Simulation summary

When Ca$_{2}$MoO$_{5}$ (space group I4mm) is calculated with HSE06+BSE, the electron–hole binding energy of the lowest direct excitonic state is 2.075 eV, the lowest bright exciton energy is 2.611 eV, the reflectance (589 nm) is 10.95 % and the real part of the complex refractive index at 589 nm is 1.989.
When Ca$_{3}$WO$_{6}$ (tricalcium tungstate) (space group R$\bar{3}$) is calculated with HSE06+BSE, the electron–hole binding energy of the lowest direct excitonic state is 1.456 eV, the lowest bright exciton energy is 4.053 eV and the refractive index at λ = 589 nm from the Bethe–Salpeter equation is 2.064.
We ran HSE06+BSE on a two-dimensional crystal of Mo$_{2}$S$_{3}$Te (space group P2/m) (thickness 1 layer) and found that its electron–hole binding energy of the lowest direct excitonic state is 0.515 eV and its lowest bright exciton energy is 1.571 eV.
When Mg$_{2}$TiO$_{4}$ (magnesium orthotitanate) (space group P$\bar{1}$) is calculated with HSE06+BSE, the electron–hole binding energy of the lowest direct excitonic state is 1.029 eV, the lowest bright exciton energy is 3.605 eV and the refractive index at λ = 589 nm from the Bethe–Salpeter equation is 2.124. In experiments on Mg2TiO4 (cubic, Fd-3m), the refractive index is 1.959 (at 589 nm).
We ran HSE06+BSE on the (100) ZnSeF surface (space group C2) (d$_{slab}$ = 6.8 Å) and found that its electron–hole binding energy of the lowest direct excitonic state is 1.816 eV and its lowest bright exciton energy is 2.112 eV.
We ran HSE06+BSE on a two-dimensional crystal of H$_{3}$OBr (space group R3m) (thickness 1 layer) and found that its electron–hole binding energy of the lowest direct excitonic state is 2.817 eV and its lowest bright exciton energy is 3.907 eV.
We ran HSE06+BSE on MgHf$_{2}$O$_{5}$ (space group Cmcm) and found that its electron–hole binding energy of the lowest direct excitonic state is 0.714 eV and its refractive index at λ = 589 nm from the Bethe–Salpeter equation is 1.957.
We ran HSE06+BSE on a two-dimensional crystal of Mo$_{3}$S$_{3}$SeTe$_{2}$ (space group Cm) (thickness 1 layer) and found that its electron–hole binding energy of the lowest direct excitonic state is 0.481 eV and its lowest bright exciton energy is 1.555 eV.
We ran G0W0+BSE on a two-dimensional crystal of TeSe$_{2}$ (space group C2/m) (2L) and found that its electron–hole binding energy of the lowest direct excitonic state is 0.323 eV and its lowest bright exciton energy is 1.961 eV.
We ran HSE06+BSE on a two-dimensional crystal of Pt$_{3}$PdS$_{8}$ (space group R$\bar{3}$m) (thickness 1 layer) and found that its electron–hole binding energy of the lowest direct excitonic state is 0.631 eV and its lowest bright exciton energy is 1.657 eV.
We ran G0W0+BSE on CaB$_{2}$SnO$_{6}$ (space group R$\bar{3}$) and found that its electron–hole binding energy of the lowest direct excitonic state is 0.825 eV, its lowest bright exciton energy is 6.260 eV and its refractive index at λ = 589 nm from the Bethe–Salpeter equation is 1.806. As measured, CaB2SnO6 (R-3) has a refractive index of 1.778 (nordenskiöldine, dolomite type, at 589 nm, in the basal plane, natural mineral).
When a two-dimensional crystal of WMoSSe$_{3}$ (space group P2/m) (thickness 1 layer) is calculated with HSE06+BSE, the electron–hole binding energy of the lowest direct excitonic state is 0.508 eV and the lowest bright exciton energy is 1.568 eV.
We ran HSE06+BSE on a sheet of InS (space group R-3m) (1 layer) and found that its electron–hole binding energy of the lowest direct excitonic state is 0.618 eV.
When a two-dimensional crystal of CaHI (calcium hydride iodide) (space group P4/nmm) (thickness 1 layer) is calculated with HSE06+BSE, the electron–hole binding energy of the lowest direct excitonic state is 1.127 eV and the lowest bright exciton energy is 4.013 eV.
When Sr$_{2}$GeF$_{8}$ (space group C2/m) is calculated with HSE06+BSE, the electron–hole binding energy of the lowest direct excitonic state is 1.926 eV, the lowest bright exciton energy is 6.202 eV and the refractive index at λ = 589 nm from the Bethe–Salpeter equation is 1.494.
When the (11$\bar{2}$0) face of CuInS$_{2}$ (copper indium sulfide) (space group R3m) (d$_{slab}$ = 3.9 Å) is calculated with G0W0+BSE, the electron–hole binding energy of the lowest direct excitonic state is 1.002 eV and the lowest bright exciton energy is 2.179 eV.
We ran HSE06+BSE on a (010) film of BaMgF4 (about 7 Å thick, with H for the outermost F) and found that its electron–hole binding energy of the lowest direct excitonic state is 1.555 eV and its lowest bright exciton energy is 2.921 eV.
We ran G0W0+BSE on the (010) surface of TiSi2C3 (space group Imm2) (9.6 Å film) and found that its electron–hole binding energy of the lowest direct excitonic state is 0.492 eV and its lowest bright exciton energy is 0.815 eV.
We ran HSE06+BSE on Na$_{2}$CdSiSeS$_{3}$ (space group Cm) and found that its electron–hole binding energy of the lowest direct excitonic state is 0.476 eV, its lowest bright exciton energy is 3.176 eV and its refractive index at λ = 589 nm from the Bethe–Salpeter equation is 2.536.
We ran HSE06+BSE on a two-dimensional crystal of ZrSHCl (space group R3m) (thickness 1 layer) and found that its electron–hole binding energy of the lowest direct excitonic state is 0.986 eV and its lowest bright exciton energy is 2.152 eV.
When KLiTa2O6 (space group R3) is calculated with HSE06+BSE, the electron–hole binding energy of the lowest direct excitonic state is 0.607 eV and the refractive index at λ = 589 nm from the Bethe–Salpeter equation is 2.231.
We ran G0W0+BSE on a two-dimensional crystal of alpha-zirconium nitride chloride (space group Pmmn) (thickness 1 layer) and found that its electron–hole binding energy of the lowest direct excitonic state is 0.790 eV and its lowest bright exciton energy is 2.647 eV.
When SrLaF$_{5}$ (space group P4/mmm) is calculated with HSE06+BSE (remark: doubtful), the electron–hole binding energy of the lowest direct excitonic state is 1.587 eV, the lowest bright exciton energy is 6.214 eV and the refractive index at λ = 589 nm from the Bethe–Salpeter equation is 1.607.
When GeAsF$_{5}$ (space group P1) is calculated with G0W0+BSE, the electron–hole binding energy of the lowest direct excitonic state is 1.058 eV, the lowest bright exciton energy is 5.407 eV and the refractive index at λ = 589 nm from the Bethe–Salpeter equation is 1.769.
We ran HSE06+BSE on LaCN$_{2}$Cl (space group P2$_{1}$/m) (remark: doubtful) and found that its electron–hole binding energy of the lowest direct excitonic state is 0.808 eV, its lowest bright exciton energy is 4.116 eV and its refractive index at λ = 589 nm from the Bethe–Salpeter equation is 2.252.
When Cd$_{2}$Ta$_{2}$O$_{7}$ (cadmium pyrotantalate) (space group C2/m) is calculated with HSE06+BSE, the electron–hole binding energy of the lowest direct excitonic state is 0.650 eV, the lowest bright exciton energy is 4.403 eV, the reflectance (589 nm) is 12.15 % and the real part of the complex refractive index at 589 nm is 2.071.
When the (001) GeSi$_{4}$ surface (space group I4$_{1}$/amd) (slab thickness 6.8 Å, H-passivated) is calculated with HSE06+BSE, the electron–hole binding energy of the lowest direct excitonic state is 0.549 eV.
We ran HSE06+BSE on a two-dimensional crystal of BiRhBr$_{6}$ (space group C2) (thickness 1 layer) and found that its electron–hole binding energy of the lowest direct excitonic state is 2.209 eV and its lowest bright exciton energy is 1.957 eV.
When the (100) face of ZrS$_{2}$ (zirconium disulfide) (space group P2$_{1}$/m) (d$_{slab}$ = 4.8 Å) is calculated with HSE06+BSE, the electron–hole binding energy of the lowest direct excitonic state is 0.773 eV.
When a sheet of NaAlP2Se6 (space group C2) (1 layer) is calculated with HSE06+BSE, the electron–hole binding energy of the lowest direct excitonic state is 0.727 eV and the lowest bright exciton energy is 2.756 eV.
We ran HSE06+BSE on LiAgSb$_{2}$O$_{4}$ (space group Pm) and found that its electron–hole binding energy of the lowest direct excitonic state is 0.401 eV and its refractive index at λ = 589 nm from the Bethe–Salpeter equation is 2.476.
When SrNb2O6 (space group P-31m) is calculated with HSE06+BSE, the electron–hole binding energy of the lowest direct excitonic state is 1.013 eV, the lowest bright exciton energy is 4.437 eV and the refractive index at λ = 589 nm from the Bethe–Salpeter equation is 2.207.